When threefold-coordinated F next to Ti in HfO2 at Δμ(O) = −4.5 eV is calculated with r²SCAN (Freysoldt) (remark: Fermi level 2 eV below the conduction edge), the formation energy is -1.47 eV.